First-principles data

At the r2SCAN+rVV10 level, CuTeBr in P21/c shows a copper 3d occupation number per atom of 9.6, a normalized first moment of the occupied Cu 3d projected density of states about the VBM of -2.51 eV, a tellurium 5s occupation number per atom of 1.9, a normalized first moment of the occupied Te 5s projected density of states about the VBM of -11.26 eV, a tellurium 5p occupation number per atom of 4.1 and a normalized first moment of the occupied Te 5p projected density of states about the VBM of -2.97 eV.